{"compound": "orthorhombic HfZrNiCu", "space_group": "Amm2, orthorhombic", "method": "r²SCAN", "field gradient Vzz (Hf) [×10²¹ V/m²]": 1.95, "field gradient's asymmetry (Hf)": 0.37, "quadrupole coupling size (Hf) [MHz]": 159, "highest NQR line (Hf) [MHz]": 33.6, "field gradient Vzz (Zr) [×10²¹ V/m²]": -2.72, "field gradient's asymmetry (Zr)": 0.38}
{"compound": "orthorhombic Lu₂Ni₃Si₅", "space_group": "Ibam, orthorhombic", "method": "r²SCAN", "field gradient Vzz (Lu) [×10²¹ V/m²]": 7.87, "field gradient's asymmetry (Lu)": 0.79, "quadrupole coupling size (Lu) [MHz]": 664, "highest NQR line (Lu) [MHz]": 133}
{"compound": "orthorhombic BaPd₅Sb₂", "space_group": "Immm, orthorhombic", "method": "r²SCAN", "field gradient Vzz (Ba) [×10²¹ V/m²]": -3.34, "field gradient's asymmetry (Ba)": 0.01, "quadrupole coupling size (Ba) [MHz]": 19.1, "highest NQR line (Ba) [MHz]": 9.54, "field gradient Vzz (Sb) [×10²¹ V/m²]": -18.7, "field gradient's asymmetry (Sb)": 0.84}
{"compound": "UV2O8", "space_group": "Pnma", "method": "r²SCAN", "field gradient Vzz (U) [×10²¹ V/m²]": 91.9, "field gradient's asymmetry (U)": 0.25, "field gradient Vzz (V) [×10²¹ V/m²]": -2.73, "field gradient's asymmetry (V)": 0.46, "quadrupole coupling size (V) [MHz]": 3.43, "highest NQR line (V) [MHz]": 0.719}
{"compound": "monoclinic Na₃La₂PaSe₆", "space_group": "C2/m, monoclinic", "method": "r2SCAN+rVV10", "field gradient Vzz (La) [×10²¹ V/m²]": 3.06, "field gradient's asymmetry (La)": 0.08, "quadrupole coupling size (La) [MHz]": 15.2, "highest NQR line (La) [MHz]": 3.27}
{"compound": "orthorhombic Ti₂Zn₂Sn", "space_group": "Cmmm, orthorhombic", "method": "r²SCAN", "field gradient Vzz (Ti) [×10²¹ V/m²]": -3.53, "field gradient's asymmetry (Ti)": 0.73, "quadrupole coupling size (Ti) [MHz]": 21.1, "highest NQR line (Ti) [MHz]": 4.27, "field gradient Vzz (Zn) [×10²¹ V/m²]": -3.58, "field gradient's asymmetry (Zn)": 0.53}
{"compound": "monoclinic KCuTiTeSeS", "space_group": "P2₁/m, monoclinic", "method": "r²SCAN", "field gradient Vzz (K) [×10²¹ V/m²]": -1.37, "field gradient's asymmetry (K)": 0.19, "quadrupole coupling size (K) [MHz]": 1.99, "highest NQR line (K) [MHz]": 1.00, "field gradient Vzz (Cu) [×10²¹ V/m²]": 1.79, "field gradient's asymmetry (Cu)": 0.46}
{"compound": "hexagonal MgAg₂Ga₆", "space_group": "P6/mmm, hexagonal", "method": "r²SCAN", "field gradient Vzz (Ga) [×10²¹ V/m²]": -3.23, "field gradient's asymmetry (Ga)": 0.35, "quadrupole coupling size (Ga) [MHz]": 13.3, "highest NQR line (Ga) [MHz]": 6.81}